{"formula": "LiY(CN₂)₂", "sg": "Pbcn, no. 60", "xc": "DFT (r2SCAN)", "conduction-band effective mass [mₑ]": 1.60}
{"formula": "HgZnS2", "sg": "Pnma", "xc": "r2SCAN+rVV10", "conduction-band effective mass [mₑ]": 0.20}
{"formula": "Fr₂RbSbBr₆", "sg": "Fm3̄m, no. 225", "xc": "r2SCAN+rVV10", "conduction-band effective mass [mₑ]": 0.60}
{"formula": "TlSrSeCl", "sg": "R3m, no. 160", "xc": "r2SCAN+rVV10", "conduction-band effective mass [mₑ]": 0.34}
{"formula": "C₁₄H₁₃N₂O₆V", "sg": "P1̄, no. 2", "xc": "r2SCAN+rVV10", "conduction-band effective mass [mₑ]": 31.00}
{"formula": "Ba₂AgO₂F", "sg": "R3̄m, no. 166", "xc": "DFT (r2SCAN)", "conduction-band effective mass [mₑ]": 1.20}
{"formula": "NaCo3(HAsO4)2(AsO4)", "sg": "C2/c", "xc": "r2SCAN+U", "conduction-band effective mass [mₑ]": 0.42}
{"formula": "K₂NaGaP₂", "sg": "Ibam, no. 72", "xc": "r2SCAN+rVV10", "conduction-band effective mass [mₑ]": 0.75}
{"formula": "NaBi(SeO₄)₂", "sg": "C2/m, no. 12", "xc": "DFT (r2SCAN)", "conduction-band effective mass [mₑ]": 0.70}
{"formula": "C₁₅H₁₂N₂O", "sg": "P1̄, no. 2", "xc": "r2SCAN+rVV10", "conduction-band effective mass [mₑ]": 5.10}
{"formula": "Gd₄Se₃S₄", "sg": "C2/m, no. 12", "xc": "r2SCAN+rVV10", "conduction-band effective mass [mₑ]": 0.78}
{"formula": "KAlSb₄", "sg": "Pnma, no. 62", "xc": "r2SCAN+rVV10", "conduction-band effective mass [mₑ]": 0.15}
{"formula": "Na₂Si₃O₇", "sg": "P2₁/c, no. 14", "xc": "DFT (r2SCAN)", "conduction-band effective mass [mₑ]": 0.52}
{"formula": "Ca₂TeF₂", "sg": "I4/mmm, no. 139", "xc": "DFT (r2SCAN)", "conduction-band effective mass [mₑ]": 1.20}
{"formula": "Cs2ZrBr5Cl", "sg": "I4mm", "xc": "r2SCAN+rVV10", "conduction-band effective mass [mₑ]": 1.90}
{"formula": "CsMnRhCl₆", "sg": "P312, no. 149", "xc": "r2SCAN+U+rVV10", "conduction-band effective mass [mₑ]": 10.00}
{"formula": "BiCrSe₃", "sg": "P2₁/m, no. 11", "xc": "r2SCAN+rVV10", "conduction-band effective mass [mₑ]": 0.56}
{"formula": "Fr₃(B₁₂H₁₂)I", "sg": "R3̄m, no. 166", "xc": "DFT (r2SCAN)", "conduction-band effective mass [mₑ]": 0.40}
{"formula": "Cs3RbAg2Sb2", "sg": "Pm", "xc": "r2SCAN+rVV10", "conduction-band effective mass [mₑ]": 0.47}
{"formula": "KVOCl₄", "sg": "C2, no. 5", "xc": "r2SCAN+rVV10", "conduction-band effective mass [mₑ]": 4.90}
{"formula": "Ba₂SmNbO₆", "sg": "Fm3̄m, no. 225", "xc": "DFT (r2SCAN)", "conduction-band effective mass [mₑ]": 0.72}
{"formula": "MgCrF₅", "sg": "P2₁/c, no. 14", "xc": "r2SCAN+U", "conduction-band effective mass [mₑ]": 2.70}
{"formula": "Na₂AgPSe₄", "sg": "I4̄, no. 82", "xc": "r2SCAN+rVV10", "conduction-band effective mass [mₑ]": 1.00}
{"formula": "CsHo₂Ag₃Te₅", "sg": "Cmcm, no. 63", "xc": "r2SCAN+rVV10", "conduction-band effective mass [mₑ]": 0.56}
{"formula": "CaY₂Te₄", "sg": "Cmcm, no. 63", "xc": "r2SCAN+rVV10", "conduction-band effective mass [mₑ]": 0.49}
{"formula": "PaBr4", "sg": "I41/amd", "xc": "r2SCAN+rVV10", "conduction-band effective mass [mₑ]": 14.00}
{"formula": "Y₂O₂S", "sg": "Immm, no. 71", "xc": "DFT (r2SCAN)", "conduction-band effective mass [mₑ]": 0.65}
{"formula": "NiSe3O9", "sg": "Cc", "xc": "r2SCAN+U", "conduction-band effective mass [mₑ]": 4.60}
{"formula": "Bi₂(SeO₄)(TeO₃)₂", "sg": "C2/c, no. 15", "xc": "DFT (r2SCAN)", "conduction-band effective mass [mₑ]": 1.80}
{"formula": "C12H10ClN3O4", "sg": "P-1", "xc": "r2SCAN+rVV10", "conduction-band effective mass [mₑ]": 16.00}
{"formula": "YAgGe2S6", "sg": "C2/c", "xc": "DFT (r2SCAN)", "conduction-band effective mass [mₑ]": 1.10}
{"formula": "BaTiN₂", "sg": "P4/nmm, no. 129", "xc": "DFT (r2SCAN)", "conduction-band effective mass [mₑ]": 0.33}